Formula & Space group & Theory & Result \\
\hline
BaSr₄In & P4/mmm & DFT-r2SCAN & resistivity times mean free path along worst axis 538 ×10⁻¹⁶ Ω m² \\
Sc₃AgZn₂ & P4/mmm & DFT-r2SCAN & resistivity times mean free path along worst axis 14.3 ×10⁻¹⁶ Ω m² \\
VCrAs₄ & Cm & DFT-r2SCAN & resistivity times mean free path along worst axis 98.7 ×10⁻¹⁶ Ω m² \\
BaZnIn₂Al & I4̄m2 & DFT-r2SCAN & resistivity times mean free path along worst axis 25.8 ×10⁻¹⁶ Ω m² \\
Sm₅Si₃C & P6₃/mcm & DFT-r2SCAN & resistivity times mean free path along worst axis 74.9 ×10⁻¹⁶ Ω m² \\
CaNbO₃ & R3c & DFT-r2SCAN & resistivity times mean free path along worst axis 15.1 ×10⁻¹⁶ Ω m²; spin polarisation of current 4 % \\
ScRh₄CuGa₂ & P4/mmm & DFT-r2SCAN & resistivity times mean free path along worst axis 18.9 ×10⁻¹⁶ Ω m² \\
La3RhIrPdSn3 & P-6 & DFT-r2SCAN & resistivity times mean free path along worst axis 31.0 ×10⁻¹⁶ Ω m² \\